gaseous PCl2(NHMe) (name: dichloro(methylamino)phosphine) was studied in ωB97M-V//ωB97X-D3(BJ), where its P 3p AO contribution to the excess-electron MO (fragmented anion) equals 65 %, its N 2p AO contribution to the excess-electron MO (fragmented anion) equals 18 %, its Cl 3p AO contribution to the excess-electron MO (fragmented anion) equals 11 % and its RMS radius of the excess-electron orbital in the fragmented anion equals 1.9 Å.
gaseous AlH3(PH3) (name: trihydrido(phosphine)aluminium) was studied in ωB97M-V//ωB97X-D3(BJ), where its P 3p AO contribution to the excess-electron MO (fragmented anion) equals 66 %, its H 1s AO contribution to the excess-electron MO (fragmented anion) equals 19 %, its Al 3p AO contribution to the excess-electron MO (fragmented anion) equals 11 % and its RMS radius of the excess-electron orbital in the fragmented anion equals 2.1 Å.